Crystal  Space group  System  Theory  Remark  Result
Bi₃K₄O₁₂Sb  R3̄, rhombohedral  -  HSE06 hybrid DFT  -  calculated bandgap energy 2.81 eV
YCuI4  C2/m  (201) surface  r2SCAN+D4  -  specific surface energy 0.12 J/m^2
Ba₄Ir₃Si₂₀  Pm3̄n, cubic  -  r2SCAN meta-GGA  -  V/N 20.7 A^3/atom
L12 lanthanum tristannide  -  (110)-oriented surface  r2SCAN meta-GGA  -  vacuum work function 3.85 eV
Sr3SnNb8O24  P-1  -  r2SCAN meta-GGA  -  shear modulus μ 58 GPa; E-modulus 147 GPa
magnesium antimonate (MgSb₂O₆)  P321, trigonal  (0001)-oriented surface  r2SCAN+rVV10  may be polar  specific surface energy 1.63 J/m^2
monoclinic GaAlO3  C2/m  ion: H, by: interstitial, directions: 1  a search for hops corrected in HSE06 (with a learned potential, which alone relaxed some or all structures)  -  HSE06-calculated migration energy E_m of H_i along the easiest route 0.44 eV
NaCa12Sn4SbTe18  P4mm  -  r2SCAN meta-GGA  -  V/N 32.6 A^3/atom
B₂Br₂CdDy₂H₈O₂  P3̄, trigonal  -  r2SCAN+rVV10  -  volumetric mass density 5.20 g/cc
FeGeOsRu₂Si₃  P2₁, monoclinic  -  r2SCAN meta-GGA  -  V/N 13.1 A^3/atom
Sc6GaN6  P4/nmm  -  r2SCAN meta-GGA  -  volumetric mass density 4.39 g/cc; energy relative to competing phases 70 meV/atom; cohesive energy E_c 6.22 eV/atom; total DOS at the Fermi energy 0.09 per eV per atom
HfN₂Ta  P6₃/mmc, hexagonal  (101̄0)-oriented surface  r2SCAN meta-GGA  -  specific surface energy 1.91 J/m^2